DFT results

CuZr (Pm-3m), -3% biaxial strain in the (111) plane | revPBE | computed band gap: 0.00 eV
Zr₂FeCo₃ (R3̄m) | DFT (r2SCAN) | computed band gap: 0.00 eV
GaB₇N₈ (Imm2) | r2SCAN+D3(BJ) | computed band gap: 1.56 eV
MgZnO₂ (R3m), biaxially strained by -1.2% in the (0001) plane | RPBE | computed band gap: 1.68 eV; vs experimental value: Mg0.5Zn0.5O (alloy): band gap = 4.5 eV (film, metastable solid solution)